Calculated properties

[LAK on r2SCAN geometries] melt-quenched amorphous InGaZnO4 (quench rate 270 K/ps), O atom (bonded to 2 In and 1 Ga; 3.79 Å from the defect) at interstitial H (charge -1; as a hydroxyl; nearest metals Zn at 2.6 Å, In at 2.7 Å, In at 2.7 Å, In at 2.7 Å and In at 2.9 Å) (remark: such values missed their lab check; a learned potential made the glass; it may ionize in a larger cell; metals trap two of the electrons, and in HSE06 such forms are almost never as stable as charge +1): ¹⁷O C_Q = 4.20 MHz